Simulation summary

Crystal; System; Theory; Remark; Mean Born effective charge on Y atoms [e]; Mean Born effective charge on Hf atoms [e]; Mean Born effective charge on O atoms [e]
tetragonal (P42/nmc) HfO2 with Y on 6.25% of the cation sites and compensating vacancies on 1.56% of the O sites, with the dopants filling adjacent cation planes in turn, normal to the polar phase's b axis; stress-free, Hf30Y2O63 cell; r²SCAN+rVV10; "the tetragonal cell is distorted, and is tetragonal only on average; the cell is held, and may deform if free"; 3.96; 5.21; -2.61